First-principles data

Compound  Space group  Case  Functional  VBM depth below vacuum [eV]
K4NaAt5(11-20) surface  R-3m  10.0 Å film  r²SCAN  5.4
Cs2SrPb2Se4  C2/m  (010) surface, 8.6 Å film  HSE03  4.6